Computed values

TASK gives Mg on Hf's site near the interface of monoclinic HfO2(001) on amorphous SiO2 (1.2 Å into the monoclinic HfO2 from interface 2, at a site bonded to 7 O) (remark: one site in one model; the same calculation in HSE06 missed its lab check) an E(-1/-2) − E<sub>v</sub>, m-HfO<sub>2</sub> of 1.10 eV.